Computed values

Within r2SCAN+rVV10, Sc3Hg3CN (space group P3m1) is found to have a hyperbolic window width ΔE of 0.28 eV, a chroma C* of 3, a L* of 80, a CIELAB red–green component of -2, a b* (yellowness/blueness) of -2 and a minimum plasma energy over polarizations of 1.10 eV.
SrCa3Pt (space group Cmmm) was studied in r2SCAN meta-GGA, where its hyperbolic window width ΔE equals 0.00 eV, its chroma C* equals 18, its L* equals 83, its CIELAB red–green component equals -4, its b* (yellowness/blueness) equals 17 and its minimum plasma energy over polarizations equals 2.25 eV.
AgSn2SbTe4 (space group Cmmm) was studied in r2SCAN+rVV10, where its hyperbolic window width ΔE equals 0.00 eV, its chroma C* equals 2, its L* equals 88, its CIELAB red–green component equals 0.00, its b* (yellowness/blueness) equals -2 and its minimum plasma energy over polarizations equals 1.61 eV.
Within r2SCAN meta-GGA, B2 PdIn is found to have a hyperbolic window width ΔE of 0.00 eV, a chroma C* of 1, a L* of 71, a CIELAB red–green component of 1, a b* (yellowness/blueness) of 0.00 and a minimum plasma energy over polarizations of 8.00 eV.